hexagonal TaTe (P-6m2, no. 187) was studied in r²SCAN+rVV10, where its formation energy from the elements equals 0.16 eV atom⁻¹.
Zr2OsZn (Fm-3m) was studied in DFT-r2SCAN, where its formation energy from the elements equals -0.41 eV atom⁻¹.
Within DFT-r2SCAN, W7ReC8 (P-6m2) is found to have a formation energy from the elements of -0.16 eV atom⁻¹.
cubic Sr3Mo4O12 (Im-3m, no. 229) was studied in DFT-r2SCAN, where its formation energy from the elements equals -2.58 eV atom⁻¹.
tetragonal Hg4Al2GeTe5Br8 (I-4, no. 82) was studied in r²SCAN+rVV10, where its formation energy from the elements equals -0.59 eV atom⁻¹.
PbHfO4 (P21212) was studied in DFT-r2SCAN, where its formation energy from the elements equals -2.35 eV atom⁻¹.
tetragonal Ca3ZnZr2Ti2O12 (P4_2, no. 77) was studied in DFT-r2SCAN, where its formation energy from the elements equals -3.30 eV atom⁻¹.
Within DFT-r2SCAN, hexagonal Ta2Nb10SnC4P7 (P-6m2, no. 187) is found to have a formation energy from the elements of -0.87 eV atom⁻¹.
orthorhombic ZnIn2SnO6 (Ibca, no. 73) was studied in DFT-r2SCAN, where its formation energy from the elements equals -1.78 eV atom⁻¹.
monoclinic ZnCr3O4 (Cm, no. 8) was studied in DFT-r2SCAN, where its formation energy from the elements equals -1.53 eV atom⁻¹.
Within r²SCAN+rVV10, Ta6CN2 (Pbcn) is found to have a formation energy from the elements of -0.96 eV atom⁻¹.
monoclinic ordered Sr0.5Ca0.5MnO3 (P2_1/m, no. 11) was studied in DFT-r2SCAN, where its formation energy from the elements equals -2.59 eV atom⁻¹.
TaNb6W3 (P21/m) was studied in DFT-r2SCAN, where its formation energy from the elements equals -0.02 eV atom⁻¹.
rhombohedral In4ClF3 (R3, no. 146) was studied in r²SCAN+rVV10, where its formation energy from the elements equals -1.57 eV atom⁻¹.
Within DFT-r2SCAN, tetragonal VW4B3 (P4/mbm, no. 127) is found to have a formation energy from the elements of -0.45 eV atom⁻¹.
Within DFT-r2SCAN, ScZrTiOs3 (Amm2) is found to have a formation energy from the elements of -0.61 eV atom⁻¹.